Calculated properties

interstitial H segregated to the NiAl(110)/α-quartz SiO2(0001) interface with O termination of the SiO2, areal solute density 1/1.74 nm⁻², commensurate 15:8 surface cells, θ = 30°, ε(SiO2) = 2.9%, 0.8% by DFT (r2SCAN) (remark: not checked against measurements; an idealized interface, with no sites tried inside the SiO2; the partner has distorted; the conductor would break within itself first; the fracture surfaces are metastable; the bare oxygen-rich face may have a lower form) => interstitial-solute segregation energy to the NiAl fracture surface from bulk NiAl (negative for favorable segregation) -1.49 eV
gas-phase reaction Hacac → CH3C(O)CHCCH2 + H2O, Hacac: acetylacetone (enol) by r2SCAN+rVV10//PBE0-D3(BJ) (remark: the same calculation in ωB97M-V missed its lab check on main-group barriers) => ΔH‡ at 298 K for one step 367.7 kJ mol⁻¹
SiC (F-43m), slip by 1/2[1-10] on (111), in the shuffle set by DFT (r2SCAN) (remark: not checked against measurements) => γ_us (normal and lateral relaxation) 3808 mJ/m², fraction of the full slip at which the generalized stacking fault energy peaks, also relaxed laterally 0.5
gaseous SnMe2(OSiH3), name: dimethyl(siloxo)tin by ωB97M-V//ωB97X-D3(BJ) (remark: not checked against measurements) => adiabatic EA 2.21 eV
amorphous In-Ga-Zn-O (In:Ga:Zn = 2:1:1), 18 Ga atoms, defect-free, melt-quenched sample 1 by DFT (r2SCAN) (remark: not checked against measurements; a learned potential made the glass) => initial-state ΔBE(Ga 1s), avg. of the 11 atoms bonded to 4 O vs. avg. of all Ga -0.02 eV, initial-state ΔBE(Ga 1s), avg. of the 6 atoms bonded to 5 O vs. avg. of all Ga 0.06 eV
wurtzite GaN (No. 186), vacancy on the N sublattice paired with a substitutional Fe impurity at the Ga site, charge +1, spin 5/2, about Cs symmetry, nucleus: Ga with 4 N at 1.94 to 1.95 Å, 3.2 Å from the atom with the most spin by hybrid DFT (HSE06) (remark: the isotropic part lacks core polarization) => isotropic hyperfine parameter a(⁶⁹Ga) 12.5 MHz, b(⁶⁹Ga) (axial hf term, A∥ = a + 2b) 1.26 MHz
wurtzite AlN with Zn on 16.7% of the cation sites and Ti on 16.7% of the cation sites, (0001) film at +2% biaxial strain, one quasi-random Al32Zn8Ti8N48 cell by DFT (PBEsol) (remark: not checked against measurements) => c-axis longitudinal acoustic velocity with piezoelectric stiffening 8.28 km/s
amorphous SiO2 with 4.1 OH per nm², reaction [CHO2]* + Ru(tmm)(CO)3 → [CHO2]Ru(tmm)(CO)2* + CO (Ru(tmm)(CO)3 = tricarbonyl(trimethylenemethane)ruthenium) at a full inhibitor layer of HCOOH (bound by HCOOH + OH* → CHO2* + H2O; 4.1 per nm²), 1.45 nm² cell, gas at 10 Pa by transition-state theory on HSE06-D3(BJ)//r2SCAN+rVV10 (remark: not checked against measurements; an unconfirmed saddle; one patch of a glass that a learned potential made; the slab has a lower form; with estimated vibrations) => log10 k_fwd (k_fwd in s⁻¹, adsorbed reactant) at 250 °C -7.1
OH⁻ formation from gaseous MoO2(OH) by electron-induced ion-pair dissociation, leaving MoO2⁺ by PBE0-D3(BJ)//ωB97X-D3(BJ) (remark: not checked against measurements) => 0 K thermochemical threshold energy 11.87 eV
single gas-phase pair of neutral O and In atoms, lowest electronic state found, relative to the separated-atom limit by scalar-relativistic ωB97M-V (remark: not checked against measurements) => interatomic potential at 1.1 Å 36.41 eV, interatomic potential at 1.2 Å 20.77 eV, interatomic potential at 1.3 Å 10.71 eV, interatomic potential at 1.4 Å 4.408 eV, interatomic potential at 1.5 Å 0.600 eV, interatomic potential at 1.6 Å -1.589 eV
amorphous In-Ga-Zn-O (In:Ga:Zn = 2:1:2), O atom (neighbours Zn at 1.93 Å (which has 5 O), Zn at 1.95 Å (4 O), Zn at 1.97 Å (4 O)), melt-quench model no. 4, without defects, 1 eV smearing, energy calibration from the experimental ZnO peak position by LAK with a full core hole on r2SCAN geometries (remark: such values missed their lab check; a learned potential made the glass) => leading-edge position of the O K-edge XAS at σ_abs = 0.25 Mb 531.62 eV, O K-edge absorption centroid position in the 528–548 eV window 537.91 eV, position of the 1st of 2 absorption peaks at the O K edge 534.6 eV, O K-edge XAS peak position (peak 2 of 2) 545.0 eV
gas-phase reaction Be(OMe)2 → BeH(OMe) + HCHO by PBE0-D3(BJ) (remark: not checked against measurements) => reaction enthalpy at 298 K 227.7 kJ mol⁻¹, reaction entropy ΔS_r (298 K, 1 bar) 113 J/(mol K)
Sn2NaAs2 (No. 166), at the r2SCAN equilibrium geometry by PBEsol + Boltzmann transport with a constant relaxation time (remark: the same calculation in r2SCAN missed its lab check on Hall coefficients for a constant mean free path; without dispersion, so weakly bound layers or chains may lie too far apart; the mean Hall coefficient's sign depends on the scattering that is assumed; so anisotropic that a polycrystal's value can lie far from the mean) => ordinary R_H at 295 K (H ∥ a, low-field limit, negative if electron-like) -6.97 ×10⁻¹⁰ m³/C, normal Hall coefficient at 295 K in a weak magnetic field parallel to c (negative for n-type conduction) -6.85 ×10⁻¹⁰ m³/C, 295 K ordinary Hall coeff. (low field, avg. over directions, − for electrons, + for holes) -6.93 ×10⁻¹⁰ m³/C
amorphous Ga2O3 (a-Ga2O3), Ga atom (bonded to 4 O; 3.92 Å from the defect) at an O vacancy holding one H (charge +1; as H on metal; the missing O was bonded to 4 Ga; nearest metals Ga at 1.8 Å, Ga at 2.1 Å, Ga at 2.2 Å, Ga at 2.3 Å and Ga at 3.4 Å) by HSE06 on r2SCAN geometries (remark: such values missed their lab check; a learned potential made the glass) => ⁷¹Ga QCC (C_Q) 11.5 MHz
B-Ta2O5 (C2/c), vanadium (V, which isn't a vacancy) on Ta's site by DFT (r2SCAN) (remark: this charge state isn't settled) => Q_Bader(V), q = +2 2.34 e
MeSH adsorbed on bare monoclinic WO3(001), coverage 0.92 per nm², intact by ωB97M-V//r2SCAN+rVV10 (remark: not checked against measurements) => adsorption energy E_ads (negative = exothermic) -1.02 eV